tetragonal BaTiO3 in P4mm, La on Ti's site, in the growth that favours it most, with chemical potentials relative to the elements of -7.53 eV for La and -8.88 eV for Ti by r²SCAN with HSE06 band edges + a polaron self-interaction correction (remark: the perfect host is probably unstable at 0 K; not checked against measurements) → formation energy at the VBM for charge state 0 2.73 eV
amorphous InGaZnO4 of low density (5.53 g/cm³), O atom (neighbours Ga at 1.82 Å (which has 3 O), Zn at 1.98 Å (4 O), In at 2.14 Å (5 O); 2.84 Å from the defect) at an O vacancy (charge +1; the missing O was bonded to 1 In and 2 Ga; nearest metals Ga at 1.7 Å, In at 2.2 Å, Ga at 2.5 Å, Zn at 3.0 Å and Ga at 3.5 Å) by HSE06 on r²SCAN geometries (remark: a learned potential made the glass; it may ionize in a larger cell; this form is never the stable one in HSE06) → s-orbital spin population in the atom's PAW sphere 0.004 electrons, atomic p spin population (PAW sphere) 0.061 electrons
TiCl4 on fluorinated wurtzite ZnO(0001) (5.6 bridging F/nm²), coverage 0.92 per nm², intact by HSE06-D3//r²SCAN+rVV10 (remark: not checked against measurements; partly dissociated, with a bond stretched by over 18%; the slab has an unscreened polarization field; a bond of the surface opens) → E_ads (negative for stable adsorption) -2.51 eV
gas-phase ion-pair formation e⁻ + InCl2(OEt) → InCl(OEt)⁺ + Cl⁻ + e⁻ by ωB97M-V//ωB97X-D3(BJ) (remark: not checked against measurements) → minimum energy thermochemically required for the reaction at 0 K 7.69 eV
monoclinic (P21/c) Hf0.5Zr0.5O2 with Gd on 6.25% of the cation sites, Ge on 3.12% of the cation sites and compensating vacancies on 1.56% of the O sites, stress-free, one quasi-random Zr15Hf14Gd2GeO63 cell by DFT-LDA (remark: not checked against measurements) → energy relative to the polar orthorhombic Pca2_1 phase -28.1 meV per formula unit
the gas-phase dissociative electron attachment e⁻ + IrHF → IrH⁻ + F by r²SCAN-D4//ωB97X-D3(BJ) (remark: not checked against measurements; a ground state's spin is unsure) → minimum energy thermochemically required for the reaction at 0 K 2.76 eV
P42/nmc-phase Hf0.5Zr0.5O2 whose cation sites are 6.25% Mg and whose O sites are 3.12% vacant, the vacancies compensating the dopant, clamped to the polar phase's (001) plane at +2% biaxial strain, in its own lowest orientation, one quasi-random Hf15Zr15Mg2O62 cell by r²SCAN+rVV10 (remark: this method missed its lab check; the tetragonal cell is distorted, and is tetragonal only on average) → orientationally averaged static dielectric constant, clamped cell 37.9, static κ normal to the film at fixed strain, in-plane fourfold axis 40.9, smallest principal value of εr^S (static) 20.4, median principal value of the static relative permittivity tensor, constant strain 39.8, largest principal static εr at constant strain 53.5
reaction Mo((CH3)3CNH)((CH3)3CN)(NH3)* → Mo((CH3)3CNH)((CH3)3CN)(NH2)* + H* on Mo/N-terminated β-Mo2N(001) by rev-vdW-DF2 (remark: the program warned about an electronic state; the barrier may be too low, as DFT didn't follow the whole path) → breaking N-H bond distance at the TS 1.44 angstrom, imaginary frequency of the transition state (magnitude, rigid slab) 1133 cm-1, net QTAIM charge on the adsorbate in the transition state -0.58 e, zero-point energy contribution to the forward activation barrier -0.17 eV